{"formula": "AgNi intermetallic", "sg": "#221", "xc": "PBEsol+DMFT", "highest long-lived on-site d-electron moment in the paramagnetic (PM) phase [μB]": 0.437, "max. d-shell μ_inst [μB]": 1.002, "quasiparticle mass renormalisation": 3.195}